Simulation summary

Q: What does r²SCAN give for MgCrAs (P4/nmm)?
A: The magnetic moment is 0.0 μB per atom.

Task: estimate the r²SCAN+U result for KGe$_2$V$_3$O$_9$ (Cmcm) (remark: the magnetic order is undecided).
Answer: magnetic moment 0.0 μB per atom

Task: estimate the r²SCAN+rVV10 result for MnNBr (Pmmn).
Answer: magnetic moment 1.0 μB per atom

Task: estimate the r²SCAN result for marinite Li$_2$Fe(SO$_4$)$_2$ (remark: the magnetic order is undecided).
Answer: magnetic moment 0.0 μB per atom